{"compound": "Si(100)-(2×1), with one H on each dimer atom, after replacing 5.1 H per nm² by I", "system": "1.18 nm² cell", "method": "RPBE//r2SCAN+rVV10", "remark": "r2SCAN+rVV10 missed its lab check on level shifts", "change in vacuum level on surface modification, aligned to the potential in the slab interior [eV]": 0.44}
{"compound": "initially bare β-Si3N4(10-10), after adsorbing 3.0 HF per nm²", "system": "1.32 nm² cell", "method": "RPBE//r2SCAN+rVV10", "remark": "a rebuilt layer, which a real surface needn't reach", "change in vacuum level on surface modification, aligned to the potential in the slab interior [eV]": -0.24}
{"compound": "initially bare GaN(10-10), after adsorbing 9.1 HCl per nm²", "system": "0.99 nm² cell", "method": "rev-vdW-DF2//r2SCAN+rVV10", "remark": "a rebuilt layer, which a real surface needn't reach", "change in vacuum level on surface modification, aligned to the potential in the slab interior [eV]": 2.23}
{"compound": "(010) surface of β-Ga2O3, hydroxylated with 5.8 terminal and 5.8 bridging OH groups per nm², following adsorption of 4.4 HF per nm²", "system": "A = 1.37 nm² per surface cell", "method": "RPBE//r2SCAN+rVV10", "change in vacuum level on surface modification, aligned to the potential in the slab interior [eV]": 0.09}